Calculated properties

- TaNb4Ti2C7 (R-3m), N_C center (next to 6 Ti), doped with 4.76% nitrogen: HLE17 density of states within about 0.4 eV of the Fermi energy 0.368 states/eV per atom